α-GaN, In–Li defect pair (In<sub>Ga</sub>–Li<sub>Ga</sub>), charge 0, spin 1, about C1 symmetry, nucleus: Ga with 4 N at 1.93 to 1.95 Å, 3.32 Å from the atom with the most spin
functional: r2SCAN on HSE06 geometries
quadrupole coupling eQVzz/h of ⁶⁹Ga: 11.6 MHz
net spin on the atom (in its Voronoi cell): -0.006 electrons